Computed values

| compound | case | functional | remark | V_2 − V_1 (mean electrostatic potential at each layer's atoms, layers numbered from the bottom) [mV] | V_3 − V_2 (mean electrostatic potential at each layer's atoms, layers numbered from the bottom) [mV] | V_4 − V_3 (mean electrostatic potential at each layer's atoms, layers numbered from the bottom) [mV] |
|---|---|---|---|---|---|---|
| 4-layer GaS with AbbA BccB CbbC BaaB stacking | sites lettered from the bottom, anions in capitals | optB86b-vdW | not checked against measurements | -7.5 | 0.0 | -22.7 |